{"compound": "C diffusion along the coincidence interface of Cu(111) with two sheets of 2H-MoS2", "system": "19:12 coincidence cell, rotation angle 6.6°, MoS2 strained by -0.2% and -0.2%", "method": "r²SCAN+rVV10", "remark": "the same calculation in r2SCAN missed its lab check; an idealized interface", "C_i migration barrier, [-101] direction [eV]": 0.97, "C_i migration barrier, [1-21] direction [eV]": 0.97}